First-principles data

* amorphous In-Ga oxide (In:Ga = 1:2), O atom (bonded to 2 In and 1 Ga; 3.15 Å from the defect) at an O vacancy (charge 0; the missing O was bonded to 2 In and 2 Ga; nearest metals Ga at 1.5 Å, In at 1.9 Å, In at 2.3 Å, Ga at 2.5 Å and Ga at 3.4 Å): DFT-r2SCAN (remark: not checked against measurements; a learned potential made the glass; with the core hole its sign may differ) ΔEB(O 1s, initial state) with respect to the pristine-film O average -0.25 eV, initial-state ΔBE(O 1s) vs. the same atom without the defect 0.19 eV